Computed values

- baddeleyite (ZrO2), complex formed by a lanthanum-on-zirconium substitution and a hydrogen interstitial defect (La_Zr–H_i), charge +1, spin 1/2, about C1 symmetry, nucleus: Zr with 7 O at 2.01 to 2.37 Å, 2.13 Å from the atom with the most spin: r²SCAN on HSE06 geometries (remark: a lower, rearranged state exists; the isotropic part lacks core polarization; in a test radical the isotropic part was over 25% off the all-electron value) axial ⁹¹Zr hyperfine coupling b (A∥ = a + 2b) -1.33 MHz